{"compound": "Ta₄CrW₃N₄", "space_group": "I4mm", "system": "biaxial ε_∥ = -1.5%, (001) plane", "method": "HSE06 hybrid DFT", "density of states within about 0.4 eV of the Fermi level [states/eV per atom]": 0.219, "mean in-plane stress, positive in tension [GPa]": -11.17}
{"compound": "PuAl₃", "space_group": "Pm3̄m", "method": "DFT-LDA", "density of states within about 0.4 eV of the Fermi level [states/eV per atom]": 1.072, "shear modulus (Hill average) [GPa]": 72.08, "Young's modulus (Hill average) [GPa]": 171.2, "largest spin moment on one atom [μB]": 4.742, "Poisson's ratio (Hill average)": 0.188, "longitudinal speed of sound in a polycrystal [km/s]": 5.018}
{"compound": "KNa₂Pb₂Cl₈", "space_group": "P1̄", "method": "r2SCAN meta-GGA", "remark": "doubtful: the average over energy may be far from the value at the Fermi level itself, and can even change the other way", "density of states within about 0.4 eV of the Fermi level [states/eV per atom]": 0.280}
{"compound": "HfTaW₂Si₄C₈", "space_group": "Cm", "method": "r2SCAN meta-GGA", "density of states within about 0.4 eV of the Fermi level [states/eV per atom]": 0.297}
{"compound": "Ti₂Co₂SiGe", "space_group": "Pmc2₁", "system": "Pmc21 ordered phase, 67% dissimilar pairs", "method": "DFT (PBEsol)", "density of states within about 0.4 eV of the Fermi level [states/eV per atom]": 0.768, "energy relative to the Pmc21 order with 25% unlike pairs [meV/atom]": -0.685}
{"compound": "VAg₈", "space_group": "I4/mmm", "system": "in the ferromagnetic phase", "method": "DFT-LDA", "density of states within about 0.4 eV of the Fermi level [states/eV per atom]": 0.655, "spin polarisation near the Fermi level [%]": 42.64, "largest spin moment on one atom [μB]": 2.389}
{"compound": "ordered HfS₁.₅Te₀.₅", "space_group": "C2/m", "system": "uniaxially strained by -2% along [010]", "method": "r²SCAN+D3(BJ)", "density of states within about 0.4 eV of the Fermi level [states/eV per atom]": 0.133, "energy relative to the unstrained cell [meV/atom]": 3.953, "uniaxial stress, positive in tension [GPa]": -2.338}
{"compound": "ZrNbCAs", "space_group": "P3m1", "method": "r²SCAN-L", "density of states within about 0.4 eV of the Fermi level [states/eV per atom]": 0.324}
{"compound": "MoSn3S6Se2", "space_group": "C2/m", "system": "at 1 GPa", "method": "r2SCAN meta-GGA", "density of states within about 0.4 eV of the Fermi level [states/eV per atom]": 0.463}
{"compound": "Zr₄VMo₅Ir₂", "space_group": "Amm2", "method": "vdW-DF-cx", "density of states within about 0.4 eV of the Fermi level [states/eV per atom]": 0.838}
{"compound": "TiCo₆Ge₆", "space_group": "P6/mmm", "method": "WC", "density of states within about 0.4 eV of the Fermi level [states/eV per atom]": 0.781}
{"compound": "Mn3Se4", "space_group": "Fd-3m", "method": "HSE12s", "density of states within about 0.4 eV of the Fermi level [states/eV per atom]": 0.318, "spin polarisation near the Fermi level [%]": 89.78, "largest spin moment on one atom [μB]": 4.590}
{"compound": "YFeCd₅", "space_group": "P4/mmm", "system": "biaxial ε_∥ = -0.8%, (110) plane", "method": "DFT (PBEsol)", "remark": "not the ground state", "density of states within about 0.4 eV of the Fermi level [states/eV per atom]": 0.836, "largest spin moment on one atom [μB]": 2.536, "energy relative to the unstrained cell [meV/atom]": 0.810, "mean in-plane stress, positive in tension [GPa]": -0.823}
{"compound": "Pt₁₀NiPd", "space_group": "P2/m", "method": "HSE06 hybrid DFT", "density of states within about 0.4 eV of the Fermi level [states/eV per atom]": 0.665, "spin polarisation near the Fermi level [%]": -2.93, "largest spin moment on one atom [μB]": 1.521}
{"compound": "Pd₂Si₃", "space_group": "P4̄c2", "method": "optB88-vdW", "density of states within about 0.4 eV of the Fermi level [states/eV per atom]": 0.396}
{"compound": "WAs", "space_group": "Cmcm", "system": "biaxial ε_∥ = -3%, (001) plane", "method": "TM", "density of states within about 0.4 eV of the Fermi level [states/eV per atom]": 0.586}
{"compound": "Mg₄Sc₆HfZr", "space_group": "I4/mmm", "method": "HLE17", "density of states within about 0.4 eV of the Fermi level [states/eV per atom]": 1.258}
{"compound": "TiSn2PtSe8", "space_group": "Cm", "method": "rev-vdW-DF2", "density of states within about 0.4 eV of the Fermi level [states/eV per atom]": 0.333}
{"compound": "AlB2-type MnB₂", "system": "under +1.12% shear between [11̄00] and [0001]", "method": "AM05", "density of states within about 0.4 eV of the Fermi level [states/eV per atom]": 0.275, "largest spin moment on one atom [μB]": 2.356, "expt.": "unstrained MnB2 (P6/mmm): ordered moment 2.6 μB (for Mn, 77 K)"}
{"compound": "V₃WSi₂C₆", "space_group": "P3m1", "system": "P3m1 ordered phase, 33% dissimilar pairs", "method": "DFT (PBEsol)", "remark": "doubtful: the average over energy may be far from the value at the Fermi level itself, and can even change the other way", "density of states within about 0.4 eV of the Fermi level [states/eV per atom]": 0.513}
{"compound": "Nb₃HfO₈", "space_group": "Pmmm", "system": "uniaxially strained by -1% along [100]", "method": "vdW-DF-cx", "density of states within about 0.4 eV of the Fermi level [states/eV per atom]": 0.435}
{"compound": "Ni6Cu5Al", "space_group": "Immm", "method": "EV93", "density of states within about 0.4 eV of the Fermi level [states/eV per atom]": 1.107}
{"compound": "γ-Au₉In₄", "system": "biaxial ε_∥ = +1.5%, (001) plane", "method": "r²SCAN+SOC", "density of states within about 0.4 eV of the Fermi level [states/eV per atom]": 0.229}
{"compound": "Ni3Ti-type TiPt₃", "system": "biaxial ε_∥ = +1.5%, (101̄0) plane", "method": "DFT (PBEsol)", "density of states within about 0.4 eV of the Fermi level [states/eV per atom]": 0.556, "energy relative to the unstrained cell [meV/atom]": 9.066, "mean in-plane stress, positive in tension [GPa]": 6.590}
{"compound": "Ti₉Al₃C₂N", "space_group": "P3̄m1", "method": "DFT (PBEsol)", "density of states within about 0.4 eV of the Fermi level [states/eV per atom]": 0.782}
{"compound": "C₆H₈N₂Te₂", "space_group": "P2₁/c", "system": "at 4.5 GPa", "method": "v2-sregTM", "density of states within about 0.4 eV of the Fermi level [states/eV per atom]": 0.089}
{"compound": "Sn₂Cr₃Te₈", "space_group": "C2/m", "method": "DFT (PBEsol)", "density of states within about 0.4 eV of the Fermi level [states/eV per atom]": 0.457, "spin polarisation near the Fermi level [%]": 24.70, "largest spin moment on one atom [μB]": 2.694}
{"compound": "TiAlB₄", "space_group": "P6/mmm", "system": "biaxial ε_∥ = +3%, (112̄0) plane", "method": "rMS-RPBEl", "density of states within about 0.4 eV of the Fermi level [states/eV per atom]": 0.212}
{"compound": "Ti₈AgPdZn₂", "space_group": "I4/mmm", "system": "uniaxially strained by -1% along [001]", "method": "HISS", "density of states within about 0.4 eV of the Fermi level [states/eV per atom]": 0.386}
{"compound": "Sc₂Co₂Ge₃", "space_group": "Cmcm", "method": "r2SCAN meta-GGA", "density of states within about 0.4 eV of the Fermi level [states/eV per atom]": 0.642}
{"compound": "CuCr2S4", "space_group": "Fd-3m", "system": "started as I41/amd", "method": "DFT-LDA", "density of states within about 0.4 eV of the Fermi level [states/eV per atom]": 0.484, "largest spin moment on one atom [μB]": 2.360}
{"compound": "Hf₄Ta₄Ti₇Mn", "space_group": "P4̄3m", "system": "in the Hf₄Ta₄MnRu₇ lattice", "method": "OFR2", "density of states within about 0.4 eV of the Fermi level [states/eV per atom]": 1.451}